Computed values

Hg2Be4S3Se3 [P3m1] by DFT (r2SCAN) → harmonic mean of the directional hole effective masses 0.696 m_e